First-principles data

r2SCAN meta-GGA gives sederholmite (nickel selenide) (no spin) a crystallographic density D_x of 7.52 g/cm3, a cohesion energy of 3.85 eV/atom and a Fermi-level density of states of 0.66 per eV per atom. Experimentally, NiSe (hexagonal, P63/mmc) has a density of 7.2 g/cm³ (298 K). Experimentally, NiSe (phase not stated) has a cohesive energy of 728 kJ/mol (heats of formation).
GGA-PBE gives K2LiVO4 (C2) a crystallographic density D_x of 1.86 g/cm3, a decomposition energy (negative if stable) of 53 meV/atom and a cohesion energy of 4.87 eV/atom.
r2SCAN+U predicts that orthorhombic CoCrFeO4 (No. 74) has a crystallographic density D_x of 5.26 g/cm3.
r2SCAN+rVV10 gives rhombohedral cadmium cyanamide (CdCN2) (No. 166) a crystallographic density D_x of 4.86 g/cm3, a decomposition energy (negative if stable) of -27 meV/atom and a cohesion energy of 4.71 eV/atom.